Q: What does HSE06 give for rhombohedral InScSe2(11-20) surface (R3m, No. 160) (3.8 Å film)?
A: The surface energy γ is 0.33 J/m².